First-principles data

* NbVSn (I4mm): r²SCAN magnetic moment 0.08 μB per atom